Calculated properties

hexagonal GaN, Ge–F defect pair (Ge_Ga–F_i), charge +1, spin 1/2, about C1 symmetry, nucleus: Ga with 4 N at 1.94 to 1.96 Å, 1.95 Å from the atom with the most spin by HSE06 (remark: this charge is never the stable one; the isotropic part lacks core polarization) → isotropic hf interaction constant a of ⁶⁹Ga -72.0 MHz, anisotropic part (A∥ − a_iso)/2 of the ⁶⁹Ga hyperfine interaction -1.82 MHz
tetragonal MoSi2(110) surface (Mo/Si-terminated) containing one Rh-on-Si point defect at a depth of 4.5 Å by RPBE on rescaled rev-vdW-DF2 geometries (remark: the same calculation in rev-vdW-DF2 missed its lab check on pure metals) → substitutional energy of Rh at the Si site (μ_Rh and μ_Si from the pure solids) 2.41 eV
TaN [P-62m], Ca diffusion by exchange with a vacancy, Ta-site substitutional–vacancy pair, vacancy also on the Ta site by r²SCAN (remark: not checked against measurements; activation energies built on it missed their lab check) → activation energy for migration within the (001) plane 3.73 eV, upper bound on the 3D migration barrier 4.14 eV, highest saddle-point energy for solute jumps, relative to the most stable solute–vacancy pair 1.54 eV
1L-GaS on polar 1L-Ga2Te3 (α-In2Se3 type), 2×2 on √3×√3R30° cells, polar layer strained, change on switching the dipole from away from GaS to toward it by optB86b-vdW (remark: not checked against measurements; sensitive to the choice of valence shells) → ΔE 0.61 meV/Å²
SiCl4* dissociation into SiCl3* and Cl* on Si-terminated NbSi2(10-12) with 5.2 preadsorbed I atoms per nm², periodic surface cell of 1.53 square nanometres by r2SCAN+rVV10//rev-vdW-DF2 (remark: the same calculation in rev-vdW-DF2 missed its lab check on clean surfaces' barriers; the surface itself rearranges) → transition-state energy relative to the adsorbed reactant 1.41 eV, saddle-point energy with respect to the gaseous reactant 0.93 eV, TS energy shift, covered minus clean surface, gas-referenced 0.81 eV
anatase TiO2 [I41/amd], Cr dopant on a Ti site (Cr_Ti), charge -1, spin 3/2, about D2d symmetry, nucleus: O with 2 Ti at 1.87 to 1.95 Å and 1 Cr at 1.97 Å, 1.97 Å from the atom with the most spin, mean of 4 alike by HSE06 → ¹⁷O principal hyperfine coupling constant (smallest in magnitude) 0.58 MHz, intermediate-magnitude principal value of the ¹⁷O hyperfine tensor 1.51 MHz, largest-magnitude principal value of the ¹⁷O hyperfine tensor 3.81 MHz, core spin-polarisation contribution to A_iso(¹⁷O) 0.03 MHz
In4 cluster on Rh(111), most stable horizontal arrangement by GGA-PBEsol → minimum In–In distance within the cluster 3.07 angstrom, shortest bond length to surface Rh 2.64 angstrom, Σq_Bader over the cluster atoms 1.40 e, net Hirshfeld spin moment of the cluster 0.0 μB, adhesion energy from a single-point free-cluster reference at the supported geometry (positive if bound) 9.77 eV
4H-SiC(000-1):H (one H per top C atom) following adsorption of 24.4 O per square nanometre, removal of one surface atom as CO2(g), in-plane supercell area: 0.98 nm2 by rev-vdW-DF2//r2SCAN+rVV10 (remark: not checked against measurements; a rebuilt layer, which a real surface needn't reach; an upper bound; on the hexagonally stacked one of this polytype's two terraces) → minimum removal energy over the sites sampled, any ligands coming from the surface 4.70 eV
amorphous In-Ga oxide (In:Ga = 1:2), Ga atom (bonded to 6 O; to 5 O without the defect; 3.88 Å from the defect) at an O vacancy holding one H (charge -1; as H on metal; the missing O was bonded to 3 In and 1 Ga; nearest metals Ga at 1.8 Å, In at 2.2 Å, In at 2.4 Å, In at 2.7 Å and Ga at 2.8 Å) by HSE06 on r2SCAN geometries (remark: such values missed their lab check; a learned potential made the glass; metals trap two of the electrons, and in HSE06 such forms are almost never as stable as charge +1; includes a lasting rearrangement of the glass) → ⁷¹Ga quadrupole coupling constant (C_Q) -11.0 MHz
alpha-Al2O3, Ru interstitial (Ru_i), charge +1, spin 1/2, about Ci symmetry, nucleus: Al with 6 O at 1.84 to 1.97 Å, 3.67 Å from the atom with the most spin, mean of 2 alike by PBEsol on HSE06 geometries (remark: the sign means little, as η is near 1) → ²⁷Al quadrupolar coupling constant -2.30 MHz
the reaction Al(iPr-amd)(CH3)* → Al(CH3)* + iPr-amd* on Al-terminated NiAl(100), iPr-amd: N,N'-diisopropylacetamidinate by r2SCAN+rVV10//rev-vdW-DF2 (remark: the same calculation in rev-vdW-DF2 missed its lab check; DFT didn't follow the whole path) → transition-state energy relative to the adsorbed reactant 1.09 eV
HfO2 [Pca21], Sr on Hf's site next to Ti on Hf's site, in its lowest form at each charge by DD-r2SCAN (remark: the pair may not be bound; the supercell may bias an open shell's anisotropy; not checked against measurements) → lowest principal value of the defect elastic dipole, q = -4, Fermi energy at the valence-band maximum (expansion positive) 19.2 eV, intermediate principal value of the elastic dipole tensor (positive = expansive) for charge state -4, Fermi level at the VBM 31.3 eV, P1 in the -4 charge state for EF = Ev (elastic dipole principal values ordered P1 ≥ P2 ≥ P3, positive for dilatation of the crystal) 37.9 eV
SiO2 on Si(001), Si atom (bonded to 3 Si at 2.32 to 2.43 Å; 0.0 Å from the defect's centre; 0.8 Å into the Si from the interface) at a Si dangling bond (backed by three Si) (charge 0; spin moment 1 μB; 0.8 Å into the Si from the interface) in a stack by HSE06 (remark: one small model of the interface) → ground-state IAO charge of Si -0.03 e
amorphous mixed oxide of indium, gallium and zinc in the atomic proportions 2:3:1, O atom (bonded to 3 In and 1 Zn; 3.46 Å from the defect) at an O vacancy (charge 0; the missing O was bonded to 1 In and 2 Ga; nearest metals Ga at 1.6 Å, In at 1.7 Å, Ga at 2.2 Å, Zn at 2.9 Å and In at 3.1 Å) by HSE06 on r2SCAN geometries (remark: such values missed their lab check; a learned potential made the glass) → C_Q(¹⁷O) -2.13 MHz
gaseous dimethylsilane (SiH2Me2), Si atom (bonded to 2 H and 2 C), isolated molecule by CCSD(T) with a fixed core hole on r2SCAN+rVV10 geometries → Si 2p3/2 BE shift from Si with 4 bonded H neighbors in SiH4 vapor -0.79 eV
OsAl [Pm-3m], Ca on Al's site, rich limits set by the pure elements or spontaneous vacancies, ignoring other compounds by optB86b-vdW on r2SCAN geometries (remark: not checked against measurements) → solution energy of Ca under Os-rich conditions, relative to bulk Ca 2.61 eV, solution energy of Ca under Al-rich conditions, relative to bulk Ca 3.35 eV
tetragonal (P42/nmc) Hf0.5Zr0.5O2 with Tb on 18.8% of the cation sites and compensating vacancies on 4.69% of the O sites, stress-free, one quasi-random Hf13Zr13Tb6O61 cell by r2SCAN+rVV10 (remark: the tetragonal cell is distorted, and is tetragonal only on average; nearer to cubic than to tetragonal) → volume per cation site 34.00 Å3
amorphous In-Ga-O with In:Ga = 1:5, O atom (neighbours Ga at 1.90 Å (which has 4 O), Ga at 1.93 Å (4 O), Ga at 1.97 Å (4 O); 1.5 Å from the defect) at an O vacancy (charge +2; the missing O was bonded to 3 Ga; nearest metals Ga at 1.4 Å, Ga at 2.2 Å, Ga at 2.4 Å, Ga at 3.4 Å and Ga at 3.5 Å) by r2SCAN ΔSCF (remark: not checked against measurements; a learned potential made the glass; the structure isn't a minimum in HSE06; includes a lasting rearrangement of the glass; without the cell's charged background, about 0.2 eV higher per unit of positive charge) → ΔBE(O 1s) relative to the O mean in the defect-free film 0.80 eV
Ru2Al3 [I4/mmm], Ni dopant on a Ru site (Ni_Ru) by r²SCAN (remark: not checked against measurements) → heat of solution of nickel (references: bulk Ni and bulk Ru) 0.42 eV
substitutional Cu on Si sites at the (103)[010] symmetric tilt grain boundary of C11b-WSi2, one solute per 1.00 nm² of boundary area by GGA-PBEsol (remark: not checked against measurements) → Rice-Wang strengthening energy per solute atom (positive = strengthening, negative = embrittling), solute in its most stable site on either fracture surface 0.92 eV
substitutional Si on the C site near the interface of nitrided SiO2 on 4H-SiC(11-20), in 4H-SiC, d = 6.8 Å from interface 2, site CN = 4 (Si) by r²SCAN (remark: one site in one model; shallow levels aren't counted) → most stable defect charge state at the valence-band edge of 4H-SiC 1 e, thermodynamically stable charge state with the Fermi level at the 4H-SiC CBM 0.00 e
AlF3, recoiling F atom, α-AlF3 structure, bonded to 2 Al, 176-atom cell at 0 K, kicked about 3° off the line of one of its bonds, away from that neighbour, 29° from pointing at a bonded neighbour, 57° from the c axis, on a line that passes 0.8 Å from the F atom 5.0 Å ahead, one trajectory after a recoil of 39.1 eV by HSE06 on r2SCAN geometries (remark: not checked against measurements) → trajectory's peak potential energy above that of the defect-free crystal 28.97 eV
amorphous mixed oxide of indium, gallium and zinc in the atomic proportions 1:4:1, Ga atom (bonded to 5 O; 3.65 Å from the defect) at interstitial H (charge -1; as a hydroxyl; nearest metals Ga at 2.4 Å, Ga at 2.5 Å, In at 2.5 Å, Ga at 3.3 Å and Ga at 3.5 Å) by LAK on r2SCAN geometries (remark: such values missed their lab check; a learned potential made the glass; the structure isn't a minimum in HSE06; metals trap two of the electrons, and in HSE06 such forms are almost never as stable as charge +1; includes a lasting rearrangement of the glass) → ⁷¹Ga quadrupole coupling constant (C_Q) 14.7 MHz
gaseous Hf(NMe2)4, name: tetrakis(dimethylamido)hafnium (TDMAH) by binary-encounter-Bethe (BEB) theory on G0W0 levels//ωB97X-D3(BJ) (remark: not checked against measurements) → Maxwellian-averaged ionization rate coefficient at an electron temperature of 2 eV 1.9e-15 m³/s, Maxwellian-averaged ionization rate coefficient at an electron temperature of 3 eV 1.2e-14 m³/s, Maxwellian-averaged ionization rate coefficient at an electron temperature of 5 eV 6.3e-14 m³/s, Maxwellian-averaged ionization rate coefficient at an electron temperature of 10 eV 3e-13 m³/s